According to ωB97M-V//r²SCAN+rVV10, MoO2Cl2 adsorbed on a full inhibitor layer of 1,3-dimethylimidazol-2-ylidene (bound by IMe + H* → C5H9N2*; 0.7 per nm²) on OH-terminated amorphous SiO<sub>2</sub> (4.1 OH nm⁻²) (A = 1.45 nm² per cell) (remark: not checked against measurements; includes a rearrangement of the surface; one patch of a glass that a learned potential made; the slab has a lower form) has a molecular adsorption energy (negative if bound) of -1.52 eV. At the r²SCAN+rVV10 level, HfI4 adsorbed on a full inhibitor layer of 3-hexyne (bound by hexyne → C6H9* + ½ H2; 3.2 per nm²), less one molecule per cell, on clean Ru(0001) surface (A = 1.57 nm² per cell) (remark: not checked against measurements; it binds more strongly between the inhibitors) shows a molecular adsorption energy (negative if bound) of -0.56 eV. At the optB88-vdW//r²SCAN+rVV10 level, H2O adsorbed on a full inhibitor layer of ethanethiol (bound by EtSH + OH* → C2H5S* + H2O; 3.3 per nm²) on OH-terminated amorphous HfO<sub>2</sub> (6.7 OH nm⁻²) (A = 1.19 nm² per cell) (remark: r2SCAN+rVV10 missed its lab check on layers' densities and losses; one patch of a glass that a learned potential made; the reference surface relaxed to a lower form) shows a molecular adsorption energy (negative if bound) of -0.67 eV. At the optB88-vdW//r²SCAN+rVV10 level, Mo(CO)6 adsorbed on a full inhibitor layer of 1,2,4-triazole (bound by triazole + OH* → C2H2N3* + H2O; 2.7 per nm²) on amorphous Al2O3 with 7.2 OH per nm² (1.11 nm² cell) (remark: not checked against measurements; one patch of a glass that a learned potential made; the slab has a lower form) shows a molecular adsorption energy (negative if bound) of -0.95 eV. According to optB88-vdW//r²SCAN+rVV10, Mo(CO)6 adsorbed on a full inhibitor layer of aniline (bound by aniline → C6H6N* + ½ H2; 2.6 per nm²), less one molecule per cell, on bare Mo(110) (1.54 nm² cell) (remark: not checked against measurements) has a molecular adsorption energy (negative if bound) of -0.67 eV. At the r²SCAN+rVV10 level, HfCl4 adsorbed on a full inhibitor layer of 3-hexyne (bound by hexyne → C6H9* + H*; 2.6 per nm²), less one molecule per cell, on bare TiSi<sub>2</sub> (C54) (001) (A = 1.57 nm² per cell) (remark: not checked against measurements; the slab has a lower form) shows a molecular adsorption energy (negative if bound) of -3.29 eV. At the rev-vdW-DF2//r²SCAN+rVV10 level, tetrakis(dimethylamido)hafnium adsorbed on a full inhibitor layer of (dimethylamino)trimethylsilane (bound by SiMe3(NMe2) + H* → SiC3H9* + C2H7N; 3.4 per nm²), less one molecule per cell, on OH-terminated amorphous TiO<sub>2</sub> (4.1 OH nm⁻²) (A = 1.46 nm² per cell) (remark: not checked against measurements; one patch of a glass that a learned potential made) shows a molecular adsorption energy (negative if bound) of -0.81 eV. According to HSE06-D3(BJ)//r²SCAN+rVV10, butanethiol adsorbed on 4H-SiC(0001), with one OH on each top Si atom (0.98 nm² cell) (remark: not checked against measurements; on the hexagonally stacked one of this polytype's two terraces) has a molecular adsorption energy (negative if bound) of -0.54 eV. According to r²SCAN+rVV10, (1-ethyl-1,4-cyclohexadiene)(ethylbenzene)ruthenium adsorbed on clean W(110) surface (A = 1.13 nm² per cell) (remark: crowded by its periodic images; the adsorbed molecule has a nearly broken bond) has a molecular adsorption energy (negative if bound) of -5.63 eV. At the optB88-vdW//r²SCAN+rVV10 level, tetrakis(dimethylamido)hafnium adsorbed on a full inhibitor layer of dichlorodimethylsilane (bound by SiMe2Cl2 + H* → SiC2H6Cl* + HCl; 2.6 per nm²), less one molecule per cell, on a-Si<sub>3</sub>N<sub>4</sub> surface bearing 4.3 NH<sub>2</sub> groups and 4.3 NH groups per nm² (A = 1.16 nm² per cell) (remark: not checked against measurements; one patch of a glass that a learned potential made; the slab has a lower form) shows a molecular adsorption energy (negative if bound) of -1.13 eV. At the HSE06-D3(BJ)//r²SCAN+rVV10 level, MoOF4 adsorbed on Si(100)-(2×1) with two H per dimer, one on each dimer atom (A = 1.18 nm² per cell) (remark: not checked against measurements; an electron probably moves on adsorption) shows a molecular adsorption energy (negative if bound) of -0.55 eV. According to r²SCAN+rVV10, dichlorobis(cyclopentadienyl)hafnium adsorbed on a full inhibitor layer of butanethiol (bound by BuSH → C4H9S* + ½ H2; 6.1 per nm²), less one molecule per cell, on bare Cu(111) (1.48 nm² cell) (remark: not checked against measurements) has a molecular adsorption energy (negative if bound) of -0.63 eV. According to optB88-vdW//r²SCAN+rVV10, tricarbonyl(1,3-cyclohexadiene)ruthenium adsorbed on a full inhibitor layer of butylphosphonic acid (bound by BuPO3H2 → PC4H10O3* + ½ H2; 5.6 per nm²) on bare TiN(100) (1.78 nm² cell) (remark: not checked against measurements; its electronic state is in doubt) has a molecular adsorption energy (negative if bound) of -0.49 eV.